First-principles data

Crystal & Space group & Functional & C11 [GPa] & C12 [GPa] & C13 [GPa] & C22 [GPa] & C23 [GPa] & C33 [GPa] \\
\hline
C34H18O20Sr5 & P-1 & r2SCAN+rVV10 & 65.3 & 18.3 & 8.2 & 52.9 & 11.9 & 38.4 \\